Calculated properties

According to r2SCAN, MnFe2 (Cmcm) has a density of 7.05 g/cm³, an energy above competing phases of 161 meV/atom, a cohesive energy of 4.03 eV/atom and a states at Fermi level of 0.61 per eV per atom.